compound, case, method, remark, classical (Franck-Condon) emission energy for radiative electron capture at charge 0 [eV], "vertical optical ionization energy, electron to the conduction band, initial charge state -1 [eV]"
baddeleyite-type HfO2, "Au interstitial (Au_i), net magnetization 1 μB (q = 0), 0 μB (q = -1)", HISS, one charge is never the lowest (negative U); such values missed their lab check, 1.03, 4.05